Calculated properties

Rh2O3 (Ia-3, cubic) / r²SCAN / high-frequency dielectric constant ε_∞ (r2SCAN): 17.22
BaCdTe2 (P3m1, trigonal) / r²SCAN / high-frequency dielectric constant ε_∞ (r2SCAN): 6.81